compound & space group & system & theory & remark & formation energy with the Fermi level at midgap [eV] \\
\hline
rhombohedral YOF & - & substitutional nitrogen on the oxygen site, growth conditions giving the lowest defect formation energy & r2SCAN with HSE06 band edges & - & 1.46 \\
BeZnSn2As4 & I-4 & Sb on Sn's site, site 2d at 0 0.5 0.75, in the growth that favours it most & r2SCAN with HSE06 band edges & - & 0.73 \\
In2Ag2SeS3 & C2, #5 & substitutional tin on the indium site, growth conditions giving the lowest defect formation energy & r2SCAN+rVV10 with HSE06 band edges & further charges may be stable & 0.30 \\
baddeleyite (ZrO2) & - & substitutional boron on the zirconium site, growth conditions giving the lowest defect formation energy & r2SCAN with HSE06 band edges & - & 1.48 \\
zinc-blende Ge0.5Si0.5 & F-43m, #216 & substitutional platinum on the germanium site, growth conditions giving the lowest defect formation energy & r2SCAN with HSE06 band edges & - & 1.29 \\
β-Mo2NdRbO8 & - & substitutional samarium on the neodymium site, growth conditions giving the lowest defect formation energy & r2SCAN with HSE06 band edges & - & 0.06 \\
TiSi2O6 & C2/c, #15 & interstitial titanium, growth conditions giving the lowest defect formation energy & r2SCAN with HSE06 band edges & further charges may be stable & -1.85 \\
CdCuAgSiS4 & I-4, #82 & sulfur monovacancy, growth conditions giving the lowest defect formation energy & r2SCAN with HSE06 band edges & - & 1.81 \\
HgCu2SiSe2S2 & Fmm2, #42 & substitutional lithium on the mercury site, growth conditions giving the lowest defect formation energy & r2SCAN with HSE06 band edges & - & 0.06 \\
Bi2TeS2 & R3m & Sn on Bi's site, site 3a at 0 0 0.21, in the growth that favours it most & r2SCAN+rVV10 with HSE06 band edges & - & 0.20 \\
chalcopyrite ZnSiAs2 & - & arsenic monovacancy, growth conditions giving the lowest defect formation energy & r2SCAN with HSE06 band edges & - & 2.22 \\
Sc2SeS2 & Immm, #71 & sulfur monovacancy, growth conditions giving the lowest defect formation energy & r2SCAN with HSE06 band edges & further charges may be stable & 1.00 \\